Computed values

vdW-DF2 run on monoclinic Sn2MgCl6 (C2/m, No. 12) finished: electron effective mass = 0.63 electron masses
DFT-PBEsol run on trigonal Zr3HfSb2P2 (P3m1, No. 156), ε_biax = -1% in the (10-10) plane finished: density of states within about 0.2 eV of the Fermi level = 0.231 states/eV per atom, energy relative to the unstrained cell = 2.672 meV/atom, mean in-plane stress, positive in tension = -2.167 GPa
SevenNet-0 (machine-learned potential) run on hexagonal AlRu9 (P-6m2, No. 187) (remark: without LO-TO splitting) finished: highest zone-center phonon = 265 cm⁻¹
WC run on CdSiBr6 (R-3) finished: shear modulus (Hill average) = 15.56 GPa, Young's modulus (Hill average) = 40.13 GPa, elastic constant C11 = 48.43 GPa, elastic constant C12 = 18.31 GPa, elastic constant C13 = 22.49 GPa
LDA (VWN) run on Ti5Ir (P4/mmm) finished: density of states within about 0.2 eV of the Fermi level = 1.293 states/eV per atom
DFT-HSE06 run on orthorhombic In2SnGeGa2S6 (Amm2, No. 38) finished: volume = 21.0 Å³ per atom
HLE17 run on Cs6TaNbSe8 (P-43m) finished: electron effective mass = 1.67 electron masses
SCAN+rVV10 run on hexagonal Al4LiNa3C4 (P-6m2, No. 187) finished: formation energy = 0.10 eV per atom
r2SCAN+D3(BJ) run on rhombohedral TiHf2S6 (R-3, No. 148), under 2 GPa finished: lattice constant a = 6.106 Å, lattice constant c = 16.85 Å, density = 5.468 g/cm³, mean distance to the nearest neighbour = 2.451 Å, mean distance from the Ti site to its 6 nearest neighbours = 2.434 Å
DFT-r2SCAN run on trigonal Eu2H3Cl (P-3m1, No. 164), ε_biax = +1.6% in the (0001) plane finished: largest spin moment on one atom = 6.765 μB, energy relative to the unstrained cell = 2.685 meV/atom, mean in-plane stress, positive in tension = 1.668 GPa
SevenNet-l3i5 (machine-learned potential) run on Mo2Cr2C3 (C2/m) finished: formation energy = -0.02 eV per atom
HSE12 run on hexagonal Ag2Sr2PSb (P-6m2, No. 187), under 0.5 GPa (remark: doubtful) finished: calculated smallest direct gap = 0.490 eV
SevenNet-0 (machine-learned potential) run on monoclinic CdPbF4 (C2/m, No. 12), with the lattice vectors of PbCuF4 finished: bulk modulus = 48 GPa
r2SCAN+rVV10 run on La4SnPbO10 (P2/m), +1.5% uniaxial strain along [010] finished: hole mass (harmonic mean over directions) = 1.852 m_e, energy relative to the unstrained cell = 2.190 meV/atom, uniaxial stress, positive in tension = 3.400 GPa
DFT-PBEsol run on cubic SbTe (Fm-3m, No. 225) finished: density of states within about 0.2 eV of the Fermi level = 0.623 states/eV per atom, mean Fermi velocity = 13.93 10⁵ m/s
r2SCAN+rVV10 run on monoclinic MnHfSe4 (C2/m, No. 12) finished: mean distance from the Hf site to its 6 nearest neighbours = 2.647 Å
GFN1-xTB (tight binding) run on orthorhombic GaB3N4 (Imm2, No. 44), under 6 GPa (remark: doubtful) finished: hole mass (harmonic mean over directions) = 1.563 m_e
DFT-r2SCAN run on orthorhombic LaGaAsBi (C222_1, No. 20), with the lattice vectors of LaGaSbBi finished: mean distance to the nearest neighbour = 2.948 Å, mean distance from the As site to its 2 nearest neighbours = 2.663 Å
r2SCAN+D3(BJ) run on monoclinic ScO2 (scandium dioxide) (C2/m, No. 12), (001) biaxial strain, ε_∥ = +2.4%, ε_⊥ = 0 finished: hole mass (harmonic mean over directions) = 1.903 m_e, energy relative to the unstrained cell = 16.24 meV/atom, mean in-plane stress, positive in tension = 9.764 GPa
r2SCAN+D3(BJ) run on trigonal VZr3S3Se5 (P3m1, No. 156) finished: calculated band gap = 0.00 eV
DFT-HSE06 run on Li2SnGeS4 (Cm), -0.5% biaxial strain in the (100) plane finished: longest distance from Li to its first shell of neighbours = 2.479 Å, strain normal to the (100) plane = 0.405 %
SevenNet-l3i5 (machine-learned potential) run on orthorhombic NbLa3O7 (Cmcm, No. 63), shear strain of +3.6% between the [001] and [100] directions finished: energy relative to the unstrained cell = 4.794 meV/atom, shear stress = 2.784 GPa
DFT (LDA) run on tetragonal AlTi4 (I4/mmm, No. 139) finished: calculated band gap = 0.00 eV
DFT (LDA) run on trigonal Al2In2STe3 (P3m1, No. 156) finished: calculated band gap = 0.45 eV